Formula & Space group & System & Theory & Remark & Result \\
\hline
CHCHO adsorbed on Co(0001) & - & - & RPBE//rev-vdW-DF2 & the same calculation in rev-vdW-DF2 missed its lab check & formation energy relative to CH$_{4}$(g), H$_{2}$O(g) and H$_{2}$(g) 3.50 eV \\
adsorbate-free Pt(111) & - & one impact of a neutral 14.3 eV Xe atom, 45° off-normal incidence, aimed along a line 1.53 Å from one top-layer Pt atom and 1.54 Å from another, substrate temperature 0 K, depths relative to the highest substrate atom, negative above it & r2SCAN molecular dynamics & one trajectory, not a mean & depth of the projectile at t = 1.3 fs -4.37 angstrom; depth of the projectile at t = 16.5 fs -3.87 angstrom; depth of the projectile at t = 30.6 fs -3.41 angstrom; depth of the projectile at t = 44.8 fs -2.95 angstrom; depth of the projectile at t = 59 fs -2.49 angstrom; depth of the projectile at t = 73.6 fs -2.05 angstrom \\
Si & Fd-3m & ordered alloy with B on 1 of 32 Si sites, neutral Si31B cell of symmetry I-43m, in shear on (111) along [11-2], other stresses relaxed & RPBE & - & true shear stress τ at γ = 1.4% 0.67 GPa; true shear stress τ at γ = 3.5% 1.68 GPa; true shear stress τ at γ = 7% 3.28 GPa; true shear stress τ at γ = 10.5% 4.73 GPa; true shear stress τ at γ = 14% 6.00 GPa; true shear stress τ at γ = 17.5% 6.90 GPa \\
a-HfO$_{2}$ with a surface OH coverage of 6.7 per nm² & - & reaction O-H* + HfCp(NMe2)3 → O-Hf(C5H5)(NMe2)2* + HNMe2 (HfCp(NMe2)3 = (cyclopentadienyl)tris(dimethylamido)hafnium) at a full inhibitor layer of iodoethane (bound by EtI → C2H5* + I*; 1.7 per nm²), less one molecule per cell,, 1.19 nm² of surface per supercell & rev-vdW-DF2//r2SCAN+rVV10 & not checked against measurements; one patch of a glass that a learned potential made & transition-state energy relative to the separated reactants -0.63 eV; ΔE‡ (from the adsorbed state) 0.50 eV; transition-state energy difference between the inhibited and uninhibited surfaces (inhibited − uninhibited, each at its best site) 0.77 eV; final-state energy with products adsorbed, relative to reactants at infinite separation -0.96 eV; overall reaction energy, separated reactants to separated products -0.86 eV \\
transition state of the gas-phase protolysis Co(acac)2 + HCl → Co(acac)Cl + Hacac & - & quartet path; Hacac: acetylacetone (enol), acac: acetylacetonate & ωB97X-D3(BJ) & - & breaking Co–O bond length 1.99 angstrom; Co–O Mayer BO (bond being broken) 0.72; breaking H–Cl bond length 1.41 angstrom; H–Cl Mayer BO (bond being broken) 0.70; distance between the Co and Cl atoms of the bond being made 2.58 angstrom; Mayer bond order of the forming Co-Cl bond 0.35 \\
amorphous multicomponent oxide with In, Ga and Zn cations in a mole ratio of 2:2:1 & - & O atom (neighbours Zn at 1.86 Å (which has 4 O), Zn at 1.86 Å (5 O), In at 2.07 Å (6 O); 2.75 Å from the defect) at interstitial H (charge -1; as H on metal; nearest metals Zn at 1.6 Å, In at 1.9 Å, In at 3.0 Å, Zn at 3.3 Å and Zn at 3.3 Å) & DFT (r2SCAN) & such values missed their lab check; a learned potential made the glass; usually not the lowest form at this charge; includes a lasting rearrangement of the glass & C_Q(¹⁷O) 4.40 MHz; quadrupolar asymmetry parameter η$_{Q}$ 0.49 \\
gas-phase dissociative ionization e⁻ + SnH2(NMe2)2 → SnH(NMe2)2⁺ + H + 2 e⁻ & - & - & PBE0-D3(BJ)//ωB97X-D3(BJ) & not checked against measurements & thermodynamic threshold energy at 0 K 9.14 eV \\
reaction Pt(MeCp)(CH3)3* → Pt(CH3)3* + (MeCp)* on Si-terminated PtSi(011) (axes b < a < c) & - & - & RPBE//rev-vdW-DF2 & this method puts whole depositions too far uphill & reaction energy at infinite separation of the adsorbed species -1.54 eV \\
gas-phase reaction HfI4 + cyclo[NHSiH2NHSiH2] → Hf(NHSiH2NHSiH2I)I3 & - & second reactant: a molecular model of a silazane ring of two Si; surface modeled: silicon nitride & transition-state theory with Eckart tunneling on ωB97M-V//ωB97X-D3(BJ) & not checked against measurements; a structure keeps a stray imaginary mode; overstated, as the saddle lies below the reactants & log₁₀ of the second-order rate constant (cm³ molecule⁻¹ s⁻¹) in the infinite-pressure limit at 100 °C -13.3; log₁₀ of the second-order rate constant (cm³ molecule⁻¹ s⁻¹) in the infinite-pressure limit at 200 °C -13.6; log₁₀ of the second-order rate constant (cm³ molecule⁻¹ s⁻¹) in the infinite-pressure limit at 300 °C -13.9; log₁₀ of the second-order rate constant (cm³ molecule⁻¹ s⁻¹) in the infinite-pressure limit at 400 °C -14.0 \\
homogeneous gas reaction MoO$_{2}$I$_{2}$ + HCHO → Mo(HCOO)(OH)I$_{2}$ (addition route) & - & - & ωB97X-D3(BJ) & - & Hirshfeld charge at the Mo center of the product 0.61 e; Hirshfeld charge at the C center of the product 0.20 e \\
bare Ru(0001) & - & surface Ru atom (bonded to 9 Ru, and to F of the adsorbate; level with the adsorbate-free surface's top heavy atom) beside reacted SiMe3F (split into C2H6FSi (on Ru) and CH3 (on Ru)), coverage 0.99 per nm² & PBEsol ΔSCF on r2SCAN+rVV10 geometries & its lab check passed, but had no case like this; other products may be lower & Ru 3d5/2 core-level binding energy relative to E$_{F}$ (calibrated against one experimental peak) 279.82 eV; Ru 3d5/2 BE shift from the substrate signal -0.18 eV \\
Cl-terminated Si$_{0.5}$Ge$_{0.5}$(100)-(2×1) (one Cl per dimer atom) & - & reaction Cl* + Ge2H6 → H* + GeH2(GeH3)Cl, 1.22 nm² of surface per supercell & r2SCAN+rVV10 & not checked against measurements; one random arrangement of the alloy & final-state energy with products adsorbed, relative to reactants at infinite separation 0.04 eV; overall reaction energy, separated reactants to separated products 0.23 eV; gaseous product desorption energy 0.19 eV \\